Computed values

formula	case	method	remark	result
Br₂ on Si(111) terminated by one H atom per surface Si atom	associative (non-dissociative) adsorption at 0.87 nm⁻²	r2SCAN+rVV10	at best metastable, as a reacted form is lower in r2SCAN+rVV10	deformation energy of the substrate 0.05 eV; distortion energy of the adsorbate, E_dist,ads 0.03 eV; interaction energy of the strained adsorbate and surface in the distortion/interaction analysis -0.40 eV; Ec^nl contribution to E_ads -0.18 eV; zero-point vibrational energy difference upon adsorption 0.01 eV; highest harmonic wavenumber of the adsorbate 256 cm-1
atomic Cl adsorbed on hydroxylated wurtzite ZnO(10-10), with 3.0 terminal OH, 3.0 bridging OH and 3.0 H2O per nm²	θ = 0.75 nm⁻²	r2SCAN+rVV10	-	deformation energy of the substrate 0.59 eV; interaction energy of the strained adsorbate and surface in the distortion/interaction analysis -1.78 eV; Ec^nl contribution to E_ads -0.16 eV; zero-point vibrational energy difference upon adsorption 0.02 eV; highest harmonic wavenumber of the adsorbate 168 cm-1
iPrOH adsorbed on bare β-Mo2N(001)	associative (non-dissociative) adsorption at 0.69 nm⁻²	r2SCAN+rVV10	the surface is metastable, as it has a lower form	deformation energy of the substrate 0.07 eV; distortion energy of the adsorbate, E_dist,ads 0.05 eV; interaction energy of the strained adsorbate and surface in the distortion/interaction analysis -1.32 eV; Ec^nl contribution to E_ads -0.40 eV
HfCl4 adsorbed on graphite(0001)	associative (non-dissociative) adsorption at 0.77 nm⁻²	r2SCAN+rVV10	-	deformation energy of the substrate 0.00 eV; distortion energy of the adsorbate, E_dist,ads 0.00 eV; interaction energy of the strained adsorbate and surface in the distortion/interaction analysis -0.48 eV; Ec^nl contribution to E_ads -0.36 eV; zero-point vibrational energy difference upon adsorption 0.01 eV; highest harmonic wavenumber of the adsorbate 397 cm-1
AlEt3 adsorbed on bare α-Al2O3(0001)	associative (non-dissociative) adsorption at 0.73 nm⁻²	r2SCAN+rVV10	at best metastable, as a reacted form is lower in r2SCAN+rVV10	deformation energy of the substrate 1.52 eV; distortion energy of the adsorbate, E_dist,ads 2.05 eV; interaction energy of the strained adsorbate and surface in the distortion/interaction analysis -6.55 eV; Ec^nl contribution to E_ads -0.67 eV
atomic O adsorbed on a free monolayer of h-BN	θ = 0.74 nm⁻²	r2SCAN+rVV10	-	deformation energy of the substrate 1.04 eV; interaction energy of the strained adsorbate and surface in the distortion/interaction analysis -2.65 eV; Ec^nl contribution to E_ads -0.07 eV; zero-point vibrational energy difference upon adsorption 0.10 eV; highest harmonic wavenumber of the adsorbate 1167 cm-1
Ti(NMe2)4 adsorbed on bare RuAl(110)	associative (non-dissociative) adsorption at 1.00 nm⁻²	r2SCAN+rVV10	-	deformation energy of the substrate 0.47 eV; distortion energy of the adsorbate, E_dist,ads 1.60 eV; interaction energy of the strained adsorbate and surface in the distortion/interaction analysis -4.92 eV; Ec^nl contribution to E_ads -1.18 eV
Hf(NEtMe)4 adsorbed on TiN(111), with a full layer of O in the places of the next N, and H on one O in three	associative (non-dissociative) adsorption at 0.62 nm⁻²	r2SCAN+rVV10	an idealized termination; at best metastable, as a reacted form is lower in r2SCAN+rVV10	deformation energy of the substrate 0.13 eV; distortion energy of the adsorbate, E_dist,ads 0.38 eV; interaction energy of the strained adsorbate and surface in the distortion/interaction analysis -1.65 eV; Ec^nl contribution to E_ads -0.87 eV
atomic N adsorbed on α-cristobalite SiO2(101) with 2.4 OSiMe3 and 2.4 OH per nm²	θ = 0.61 nm⁻²	r2SCAN+rVV10	one of several forms of this termination; at best metastable, as a reacted form is lower in r2SCAN+rVV10	deformation energy of the substrate 0.01 eV; interaction energy of the strained adsorbate and surface in the distortion/interaction analysis -0.16 eV; Ec^nl contribution to E_ads -0.10 eV; zero-point vibrational energy difference upon adsorption 0.01 eV
AlMe3 adsorbed on fluorinated bixbyite In2O3(111), with 3.4 bridging F per nm²	associative (non-dissociative) adsorption at 0.56 nm⁻²	r2SCAN+rVV10	at best metastable, as a reacted form is lower in r2SCAN+rVV10	deformation energy of the substrate 0.46 eV; distortion energy of the adsorbate, E_dist,ads 1.24 eV; interaction energy of the strained adsorbate and surface in the distortion/interaction analysis -3.77 eV; Ec^nl contribution to E_ads -0.45 eV
Zr(NMe2)4 adsorbed on bare Cu(111)	associative (non-dissociative) adsorption at 0.67 nm⁻²	r2SCAN+rVV10	-	deformation energy of the substrate 0.36 eV; distortion energy of the adsorbate, E_dist,ads 0.87 eV; interaction energy of the strained adsorbate and surface in the distortion/interaction analysis -3.34 eV; Ec^nl contribution to E_ads -1.14 eV
SiPh(OMe)3 adsorbed on W(110), with half a layer of O in threefold hollows (2×1)	associative (non-dissociative) adsorption at 0.59 nm⁻²	r2SCAN+rVV10	-	deformation energy of the substrate 0.22 eV; distortion energy of the adsorbate, E_dist,ads 0.39 eV; interaction energy of the strained adsorbate and surface in the distortion/interaction analysis -2.20 eV; Ec^nl contribution to E_ads -1.04 eV